Simulation summary

Calculations on the product complex of the gas-phase reaction Hf(CH3)2Cp2 + SiH(NH2)3 → HfH(CH3)2Cp + Si(NH2)3(cyclo[CHCHCHCHCH]) (singlet; second reactant: a molecular model of a hydride on nitride; surface modeled: silicon nitride) with ωB97X-D3(BJ) yield a Hf-C distance (bond that the reaction breaks) of 4.27 Å, a Hf-C Mayer bond order (bond that the reaction breaks) of 0.00, a Si-H distance (bond that the reaction breaks) of 2.70 Å, a Si-H Mayer bond order (bond that the reaction breaks) of 0.07, a Hf-H distance (bond that the reaction forms) of 1.92 Å and a Hf-H Mayer bond order (bond that the reaction forms) of 0.92.